Calculated properties

Task: estimate the r²SCAN result for an O atom (bonded to 2 In and 1 Ga; 2.67 Å from the defect) at an O vacancy (charge +2; the missing O was bonded to 2 In and 1 Ga; nearest metals Ga at 2.3 Å, In at 2.5 Å, In at 2.6 Å, Zn at 2.9 Å and In at 3.1 Å) in amorphous In-Ga-Zn-O (In:Ga:Zn = 3:2:1) (remark: such values missed their lab check; a learned potential made the glass).
Answer: ¹⁷O quadrupole coupling constant (C_Q) 5.16 MHz and quadrupolar asymmetry 0.29

Q: What does r²SCAN give for Zr-site Li (Li_Zr) in ordered Hf0.5Zr0.5O2 (Cmmm)?
A: The Bader charge of the Li atom in charge state +2 is 0.90 e, the Bader charge of the Li atom in charge state +1 is 0.90 e and the Bader charge of the Li atom in charge state -3 is 0.92 e.

Task: estimate the r²SCAN result for the Te–Ge complex (Te_Si–Ge_Si) in c-silicon (net magnetization 0 μB (q = +2), 1 μB (q = +1)) (remark: such energies were too low in their lab check).
Answer: photon energy of vertical emission on electron capture at charge +2, if radiative 0.34 eV, vertical optical ionization energy, electron to the conduction band, initial charge state +1 0.38 eV, Eem for hole capture at q = +1 (vertical, if radiative) 0.39 eV and vertical optical ionization energy, hole to the valence band, initial charge state +2 0.44 eV

Task: estimate the optB88-vdW//rev-vdW-DF2 result for AlF_ads on rhodium (100) (remark: the same calculation in rev-vdW-DF2 missed its lab check).
Answer: ΔE_ads (negative for stable adsorption) -3.55 eV and formation energy with Al(s), HF(g) and H2(g) as reference states -3.70 eV

Task: estimate the HSE result for an O vacancy near the interface of Al2O3 on As-terminated GaAs(001) (1.8 Å into the amorphous Al2O3 from interface 1, the upper As-terminated (001) face of GaAs against Al2O3) (remark: one site in one model; one charge is only metastable; the glass itself may hold the carrier; this method missed its lab check).
Answer: Fermi level position above the GaAs VBM where the stable charge state changes between 0 and -1 1.51 eV, Fermi level position above the GaAs VBM where the stable charge state changes between 0 and -2 1.47 eV and Fermi level position above the GaAs VBM where the stable charge state changes between -1 and -2 1.42 eV

Task: estimate the HSE06 at r2SCAN's lattice result for the H–vacancy complex (H_i–Va_Al) in 2H-aluminum nitride (charge -1, C1 but nearly Cs symmetry, local vibrational mode: the 3rd highest of 3, a bend or wag of H across its bond to N).
Answer: ν_harm 965 cm^-1

Q: What does r²SCAN give for TiB2 (P6/mmm) (AlB2-type structure, in tension along [2-1-10], other stresses relaxed)?
A: The elastic modulus E in the small-strain limit is 652 GPa.

Q: What does r2SCAN+rVV10 give for the band of the O-H stretch of weakly hydrogen-bonded OH bonded to Si (one mode per cell) at the reacting site before the step O-HfBr3* + H2S → O-HfBr2(SH)* + HBr (earlier: HfBr4 binds at O-H and loses Br as HBr) on SiO2(101) (α-cristobalite, 4.9 single silanols/nm²) (in-plane cell area of 1.6 nm²) (remark: not checked against measurements)?
A: The infrared band strength per cell for out-of-plane polarisation is 120 km/mol.

Task: estimate the r²SCAN result for the Si–C complex (Si_Hf–C_O) in monoclinic hafnia (on O bonded to 4 Hf at 2.20 Å on average, magnetization 0 μB per cell at charge +2 and 1 μB per cell at charge +1, not the lowest-energy form at charge +2) (remark: it has rearranged away from the named sites; one charge is never the lowest (negative U)).
Answer: mass-weighted structural difference ΔQ = (Σ mi ΔR_i²)^½ between charge states +2 and +1 2.76 amu^½ Å and maximum displacement of any atom between the q = +2 and q = +1 geometries 0.15 Å

Task: estimate the HSE result for Mn on Zn's site in MgZnO2 (Pmc21) (an ordered alloy) (remark: this method missed its lab check).
Answer: highest thermodynamically stable charge state 2 e and minimum stable charge state 0.00 e

Task: estimate the DD-PBE0 on HSE06 geometries result for Si-site Ir (Ir_Si) in 4H-silicon carbide (4H polytype, charge -1, spin 1, on the hexagonal site of Si, about Cs symmetry, nucleus: Ir with 4 C at 2.01 to 2.08 Å, part of the defect and with the most spin) (remark: the ground state is unsure).
Answer: Voronoi atomic spin population ρ 0.784 electrons

Q: What does r²SCAN give for an O atom (bonded to 4 Zn; 3.71 Å from the defect) at an O vacancy (charge +2; the missing O was bonded to 1 Ga and 3 Zn; nearest metals Ga at 2.0 Å, Zn at 2.1 Å, Zn at 2.6 Å, Zn at 2.7 Å and Ga at 3.2 Å) in amorphous GaZnO_x (Ga/Zn = 1/5) (remark: not checked against measurements; a learned potential made the glass; without the cell's charged background, about 0.2 eV higher per unit of positive charge; with the core hole its sign may differ)?
A: The ΔEB(O 1s, initial state) with respect to the pristine-film O average is 0.27 eV and the initial-state oxygen 1s core-electron binding energy minus that of the same atom without the defect is -0.11 eV.

Q: What does r²SCAN give for a N interstitial (N_i) in ZB gallium(III) arsenide (charge +1, Cs symmetry, local vibrational mode: the 3rd highest of 3) (remark: the structure may be metastable in r2SCAN; may lie within the host's longitudinal optical band)?
A: The isotopic shift in harmonic frequency on replacing the defect's ¹⁴N with ¹⁵N is -1.8 cm^-1.

Task: estimate the HISS result for Hf_Al defect near the interface between amorphous HfO2 and the amorphous Al2O3 beneath it (0.4 Å deep in the a-Al2O3 layer measured from interface 1, bonded to 5 O) (remark: one site in one model; not converged with the cell's size; the same calculation in HSE06 missed its lab check).
Answer: ε(+1/0) − E_VBM, a-HfO2 5.04 eV and ε(0/-1) − E_VBM, a-HfO2 5.15 eV

Q: What does optB86b-vdW on r2SCAN geometries give for Ti-site Cd (Cd_Ti) in orthorhombic titanium monosilicide (Pnma) (Δμi ≤ 0 and vacancy E_f ≥ 0 as the only bounds on the rich limits, no limits from other compounds) (remark: not checked against measurements)?
A: The dissolution energy of Cd from bulk Cd (Ti-rich) is 3.77 eV and the dissolution energy of Cd from bulk Cd (Si-rich) is 2.23 eV.

Q: What does PBEsol on rescaled r2SCAN geometries give for a freestanding 1.17-nm-thick (110)-oriented thin film of cubic niobium metal (Im-3m) (5-atomic-layer slab, ordered F adsorption on the top side at a coverage of 6.4 × 10¹⁴ atoms/cm²)?
A: The DOS at EF per conductor atom is 1.30 states/(eV atom).

Q: What does r2SCAN+rVV10 give for a loss peak (mostly the antisymmetric C-H stretch of CH3 bonded to N) in the infrared difference spectrum (after less before, reacting groups only, field normal to the surface, 20 cm-1 line width) of the step O-H* + O-SiMe2(NMe2)* → (O)2SiMe2* + HNMe2 (earlier: SiMe2(NMe2)2 binds at O-H and loses NMe2 as HNMe2) on hydroxylated α-Al2O3(0001) surface with 15.3 bridging OH groups per nm² (in-plane cell area of 1.4 nm²) (remark: such values missed their lab check in r2SCAN+rVV10; the product may have lower forms)?
A: The ν̃_harm is 2986 cm^-1.

Q: What does HSE06-D3(BJ)//r2SCAN+rVV10 with a ωB97M-V cluster correction give for the etch step (*N)2(*NH)SiCl + HCl(g) → (*N)(*NH)SiCl2 + *NH (HCl breaking the Si-N back bond (to *N)) on (0001) surface of β-Si3N4 terminated by Cl (6.0 nm⁻²) and NH (6.0 nm⁻²) (simulation cell of 1.50 nm²) (remark: r2SCAN+rVV10 missed its lab check on barriers; a higher saddle may lie on the way; the product is barely a minimum; the saddle covers only a later part of the step; the saddle covers only part of the step; the saddle may be that of another motion)?
A: The reverse activation barrier is 0.02 eV.

Q: What does ωB97M-V on a saddle from the learned potential OrbMol-v2 give for NbI5 + Al(C2H5)3 → Nb(C2H5)I4 + Al(C2H5)2I (gas-phase ligand exchange) (remark: not checked against measurements; DFT didn't confirm this saddle)?
A: The relative electronic energy of the singlet TS for step 2 of 2 (separated reactants taken as zero) is -68.6 kJ mol⁻¹.

Q: What does r2SCAN on HSE06 geometries give for the C–C complex (C_B–C_B) in h-boron nitride (P63/mmc) (at the measured lattice, charge +1, spin 1/2, about C2v symmetry, nucleus: B with 3 N at 1.42 to 1.52 Å, 2.49 Å from the atom with the most spin) (remark: in a test radical the isotropic part was over 25% off the all-electron value)?
A: The ¹¹B isotropic HFCC is 2.42 MHz and the axial part b of the boron-11 hyperfine tensor (where A∥ = a + 2b) is -0.25 MHz.

Task: estimate the RPBE on r2SCAN+rVV10 geometries result for a short-circuited Ru(0001)/wurtzite AlN(0001)/Ru(0001) capacitor (8 cation planes thick, hcp Ru strained to fit the film, abrupt single-domain model, with 2/3 N added for each outermost cation at its top interface, at the bottom electrode) (remark: the same calculation in r2SCAN+rVV10 missed its lab check; includes any change in the interface's bonding).
Answer: change in electron barrier height on polarisation reversal (pointing away from the electrode minus towards it) -0.07 eV

Task: estimate the r²SCAN result for an extra Ge atom in amorphous AlN (charge +4, mean over cells' lowest sites) (remark: a learned potential made the glass).
Answer: Bader effective charge of Ge, positive for electron loss 2.01 e and total magnetization 0.0 μ_B

Task: estimate the r²SCAN result for the vacancy–P complex (Va_O–P_Si) in tetragonal hafnium orthosilicate (I41/amd) (net charge -1 e) (remark: such values missed their lab check).
Answer: average change in oxygen 1s binding energy from its perfect-crystal value for 2 atoms 1.9 Å from the defect center (initial-state approximation) -0.04 eV, defect-induced change in the 1s binding energy of one oxygen atom 2.2 Å from the center of the defect (initial-state model, relative to the perfect crystal) -1.86 eV, defect-induced change in the 2p binding energy of one silicon atom 2.9 Å from the center of the defect (initial-state model, relative to the perfect crystal) -0.45 eV, average change in oxygen 1s binding energy from its perfect-crystal value for 2 atoms 3.1 Å from the defect center (initial-state approximation) -0.46 eV, average change in oxygen 1s binding energy from its perfect-crystal value for 2 atoms 3.2 Å from the defect center (initial-state approximation) -0.30 eV and initial-state O 1s core-level binding-energy shift relative to the perfect crystal (single atom 3.3 Å from the defect center, lower value of the 2 inequivalent sites at that distance) -0.52 eV

Q: What does r2SCAN molecular dynamics give for one impact of a neutral 75 eV Ar atom on clean Mo(110) surface (incidence: normal, impact parameters: 0.87 Å (first-layer Mo) and 0.84 Å (Mo, 2.1 Å deep), slab temperature: 0 K, depth origin: topmost host atom, positive downward) (remark: one trajectory, not a mean)?
A: The projectile kinetic energy Ek at time 23.5 fs is 35.45 eV, the projectile kinetic energy Ek at time 41 fs is 3.80 eV, the projectile kinetic energy Ek at time 99.6 fs is 1.82 eV, the projectile kinetic energy Ek at time 159.3 fs is 2.41 eV and the projectile kinetic energy Ek at time 197.3 fs is 2.42 eV.